Computed values

- orthorhombic Ag1 Bi2 (space group Cmcm, orthorhombic): DFT-PBEsol lowest optical phonon frequency at Γ (imaginary shown as negative) 42.28 cm⁻¹
- C15 CaPd2 (space group Fd-3m, cubic): DFT-PBEsol lowest optical phonon frequency at Γ (imaginary shown as negative) 73.70 cm⁻¹
- θ-aluminum oxide (space group C2/m, monoclinic), +2% uniaxial strain along [001], other dimensions held: DFT-PBEsol lowest optical phonon frequency at Γ (imaginary shown as negative) 189.0 cm⁻¹, mean clamped-ion dielectric constant 3.213, mean long-wavelength refractive index 1.792 [measured: unstrained Al2O3 (amorphous): electronic permittivity 3.2; unstrained Al2O3 (phase not stated): refractive index 1.76 (at 760 nm)]
- cubic double perovskite barium magnesium tungstate: DFT-PBE lowest optical phonon frequency at Γ (imaginary shown as negative) 112.5 cm⁻¹, mean clamped-ion dielectric constant 4.508, mean long-wavelength refractive index 2.123, optical anisotropy Δn (n_e − n_o) 0.000
- Li2Sr2Mg2O5 (space group P-3m1): rigid-ion Morse (force field) lowest optical phonon frequency at Γ (imaginary shown as negative) 90.57 cm⁻¹
- ordered Mo0.5W0.5S2, two-dimensional crystal, +6% biaxial strain in its plane: PET-MAD-S 1.6+D3(BJ) (machine-learned potential) lowest optical phonon frequency at Γ (imaginary shown as negative) 130.6 cm⁻¹
- molybdenum disulphide, two-dimensional crystal, +2% uniaxial strain along a shortest lattice vector, other dimensions held: REBO (force field) lowest optical phonon frequency at Γ (imaginary shown as negative) 281.3 cm⁻¹
- HfSSe (space group P3m1), +0.75% uniaxial strain along [1-100]: PBE+D3(BJ) lowest optical phonon frequency at Γ (imaginary shown as negative) 107.9 cm⁻¹
- orthorhombic ordered Ga0.75Al0.25As (space group Amm2, orthorhombic), +6.75% shear strain between [100] and [010]: GFN1-xTB (tight binding) lowest optical phonon frequency at Γ (imaginary shown as negative) 39.96 cm⁻¹
- rhombohedral As1 Br1 Na1 Y1 (space group R3m, rhombohedral), at 6 GPa: DFT (LDA) lowest optical phonon frequency at Γ (imaginary shown as negative) 107.2 cm⁻¹
- orthorhombic Be1 Cd1 Se1 Te1 (space group Pmm2, orthorhombic): PET-OMat-S+D3(BJ) (machine-learned potential) lowest optical phonon frequency at Γ (imaginary shown as negative) 61.69 cm⁻¹
- tetragonal Au1 Ga2 (space group P4/mmm, tetragonal): DFT-PBE lowest optical phonon frequency at Γ (imaginary shown as negative) 56.71 cm⁻¹
- wurtzite gallium(III) arsenide (space group P63mc, hexagonal): DFT-PBEsol lowest optical phonon frequency at Γ (imaginary shown as negative) 56.74 cm⁻¹
- RuNiSi2 (space group P21), +1.6% biaxial strain in the (100) plane: PET-OMat-S (machine-learned potential) lowest optical phonon frequency at Γ (imaginary shown as negative) 123.3 cm⁻¹
- rhombohedral ordered Mg1.5Zn0.5SiO4 (space group R-3m, rhombohedral): DFT-PBE lowest optical phonon frequency at Γ (imaginary shown as negative) 130.9 cm⁻¹
- ZrN (space group P63/mmc), -3% uniaxial strain along [1-100]: SevenNet-l3i5 (machine-learned potential) lowest optical phonon frequency at Γ (imaginary shown as negative) 166.7 cm⁻¹
- tetragonal O1 Pb5 S4 (space group I4/mmm, tetragonal): MACE-MPA-0 (machine-learned potential) lowest optical phonon frequency at Γ (imaginary shown as negative) -169.4 cm⁻¹
- cadmium(II) fluoride, two-dimensional crystal, +1.6% uniaxial strain along a shortest lattice vector: PET-OMat-S (machine-learned potential) lowest optical phonon frequency at Γ (imaginary shown as negative) 229.2 cm⁻¹
- cubic Pt1 Si1 Zr1 (space group F-43m, cubic): optB88-vdW lowest optical phonon frequency at Γ (imaginary shown as negative) 204.1 cm⁻¹
- monoclinic Ge6 Si5 Sn1 (space group C2, monoclinic): GFN1-xTB (tight binding) lowest optical phonon frequency at Γ (imaginary shown as negative) 56.38 cm⁻¹
- CdCl2-type nickel(II) iodide: vdW-DF-C09 (remark: not the ground state) lowest optical phonon frequency at Γ (imaginary shown as negative) 83.20 cm⁻¹
- tetragonal diindium pentatelluride (space group I4/m, tetragonal), +2.25% uniaxial strain along [001]: DFT-PBEsol lowest optical phonon frequency at Γ (imaginary shown as negative) 39.12 cm⁻¹
- MoTe2, sheet, -1% biaxial strain in its plane: DFT-PBE lowest optical phonon frequency at Γ (imaginary shown as negative) 114.0 cm⁻¹
- YScSi2O7 (space group C2): DFT-PBEsol lowest optical phonon frequency at Γ (imaginary shown as negative) 126.5 cm⁻¹, mean clamped-ion dielectric constant 3.459, mean long-wavelength refractive index 1.860
- rhombohedral As1 I1 Mg2 (space group R3m, rhombohedral): DFT-PBE lowest optical phonon frequency at Γ (imaginary shown as negative) 41.90 cm⁻¹
- rock-salt titanium mononitride, +1.5% uniaxial strain along [111], other dimensions held: MEAM (force field) lowest optical phonon frequency at Γ (imaginary shown as negative) 532.0 cm⁻¹
- NiAs-type platinum monobismuthide (space group P63/mmc, hexagonal): DFT-PBE lowest optical phonon frequency at Γ (imaginary shown as negative) 65.61 cm⁻¹
- monoclinic Ba1 I1 P1 (space group Cc, monoclinic), +2.4% biaxial strain in the (010) plane: DFT-PBE lowest optical phonon frequency at Γ (imaginary shown as negative) 21.65 cm⁻¹
- trigonal ordered Ga0.5Al0.5P (space group P3m1, trigonal), at 2 GPa: DFT-r2SCAN lowest optical phonon frequency at Γ (imaginary shown as negative) 74.98 cm⁻¹
- rhombohedral In1 Na1 S2 (space group R-3m, rhombohedral), +2% biaxial strain in the (0001) plane: DFT-PBEsol lowest optical phonon frequency at Γ (imaginary shown as negative) 117.8 cm⁻¹, mean clamped-ion dielectric constant 6.114, mean long-wavelength refractive index 2.473
- rhombohedral K1 Nb1 Se3 (space group R3m, rhombohedral): MACE-MPA-0+D3(BJ) (machine-learned potential) lowest optical phonon frequency at Γ (imaginary shown as negative) 33.63 cm⁻¹
- LiOsCa2O6 (space group Fm-3m): DFT-PBE lowest optical phonon frequency at Γ (imaginary shown as negative) -194.2 cm⁻¹